First-principles data

Be(HCO3)2 [C2/c, no. 15] by r²SCAN → magnetization M 0.00 μ_B/atom
NaMg2Sc2Zr2N3 [P-3m1] by r²SCAN → average volume per atom 17.0 Å^3/atom
BaCuGa [C2/m] by r²SCAN → magnetization M 0.00 μ_B/atom
O12RuY6 [R-3, no. 148] by HSE → theoretical E_g^dir 1.08 eV
Y6GeV5O24 [I-4m2] by r2SCAN+U → crystal density 4.30 g/cc, energy relative to competing phases 41 meV/atom
Al2GeTi [I4/mmm, no. 139], (116) surface by r²SCAN → surface energy γ 0.96 J m⁻²
Sc2RuAl3 [P63/mmc], (20-21) surface by r²SCAN → surface energy γ 1.73 J m⁻²
Zr2MoSi4As2 [I4/mmm] by r²SCAN → shear modulus μ 91 GPa, modulus of elasticity in tension 222 GPa
CuPd3 [P-3m1, no. 164], (02-21) surface by r²SCAN → work function 5.11 eV
Mg21N30Ta10 [P1, no. 1], point defect H_i by r²SCAN (remark: may include the filling of a band) → binding energy for single-H insertion 1.20 eV
CaMgN4Si2 [Pc, no. 7] by r2SCAN+rVV10 → formation energy from the elements -1.42 eV/atom
IrO56P7Pb21V6 [R3, no. 146] by r2SCAN+rVV10 → average volume per atom 14.2 Å^3/atom
Al7B12Cd3 [P3m1, no. 156] by r²SCAN → average volume per atom 10.7 Å^3/atom
Ni2Sn [P63/mmc, no. 194] by r²SCAN → formation energy from the elements -0.10 eV/atom
AgAlCuGaS4 [I-4, no. 82], point defect P_S by r2SCAN+rVV10, against HSE06's band edges → acceptor ionization energy 1.22 eV, ionization energy of the deepest defect level, measured from the nearer band edge 1.22 eV
AlN [F-43m] by G0W0 from r2SCAN, before the exciton → theoretical G₀W₀ quasiparticle gap (excitonic effects neglected) 5.35 eV